compound	case	method	remark	result
the gas-phase reaction CrCp2 → CrCp + Cp	-	ωB97M(2)//PBE0-D3(BJ)	not checked against measurements; far from the other functionals; a ground state's spin is unsure	bond strength as the dissociation enthalpy at T = 298 K 455.3 kJ/mol
gas-phase reaction GaF3 → GaF2 + F	-	ωB97M-V//PBE0-D3(BJ)	not checked against measurements	bond strength as the dissociation enthalpy at T = 298 K 494.5 kJ/mol; ΔG (298 K, 1 bar) 451 kJ/mol; ΔG (500 K, 1 bar) 422 kJ/mol; ΔG (700 K, 1 bar) 392 kJ/mol
the gas-phase reaction Co(tBu-dad)2 → Co(tBu-dad) + tBu-dad	tBu-dad: 1,4-di-tert-butyl-1,4-diazabutadiene	PBE0-D3(BJ)	not checked against measurements; a ground state's spin is unsure	bond strength as the dissociation enthalpy at T = 298 K 339.2 kJ/mol; ΔS_rxn at 298 K and 1 bar 220 J/(mol K)
gas-phase reaction Si(NMe2)3(OiPr) → Si(NMe2)3 + OiPr	-	ωB97M(2)//PBE0-D3(BJ)	not checked against measurements	bond strength as the dissociation enthalpy at T = 298 K 519.2 kJ/mol
gas-phase reaction GeCl2(C2H4) → GeCl2 + C2H4	-	PBE0-D3(BJ)	not checked against measurements; a ligand is only loosely held	bond strength as the dissociation enthalpy at T = 298 K 30.2 kJ/mol; ΔS_rxn at 298 K and 1 bar 125 J/(mol K)
gas-phase reaction Bi(iPr)Cl2 → BiCl2 + iPr	-	PBE0-D3(BJ)	not checked against measurements	bond strength as the dissociation enthalpy at T = 298 K 184.5 kJ/mol; ΔS_rxn at 298 K and 1 bar 187 J/(mol K)
gas-phase reaction CF2Cl2 → CF2Cl + Cl	-	CCSD(T)//PBE0-D3(BJ)	-	bond strength as the dissociation enthalpy at T = 298 K 333.9 kJ/mol
gas-phase reaction V(NMe2)4 → V(NMe2)3 + NMe2	-	ωB97M-V//PBE0-D3(BJ)	not checked against measurements	bond strength as the dissociation enthalpy at T = 298 K 282.6 kJ/mol; ΔG (298 K, 1 bar) 218 kJ/mol; ΔG (500 K, 1 bar) 175 kJ/mol; ΔG (700 K, 1 bar) 133 kJ/mol
the gas-phase reaction MoCp(allyl)(CO)2 → MoCp(allyl)(CO) + CO	-	ωB97M-V//PBE0-D3(BJ)	this method missed its lab check; a ground state's spin is unsure	bond strength as the dissociation enthalpy at T = 298 K 185.9 kJ/mol; ΔG (298 K, 1 bar) 138 kJ/mol; ΔG (500 K, 1 bar) 104 kJ/mol; ΔG (700 K, 1 bar) 70 kJ/mol
gas-phase reaction TeMe(tBu) → TeMe + tBu	-	CCSD(T)//PBE0-D3(BJ)	spin-orbit coupling is treated only roughly	bond strength as the dissociation enthalpy at T = 298 K 206.9 kJ/mol
gas-phase reaction GaHEt2 → GaHEt + Et	-	PBE0-D3(BJ)	not checked against measurements	bond strength as the dissociation enthalpy at T = 298 K 281.4 kJ/mol; ΔS_rxn at 298 K and 1 bar 186 J/(mol K)
gas-phase reaction InCl3 → InCl2 + Cl	-	r2SCAN-D4//PBE0-D3(BJ)	not checked against measurements	bond strength as the dissociation enthalpy at T = 298 K 352.8 kJ/mol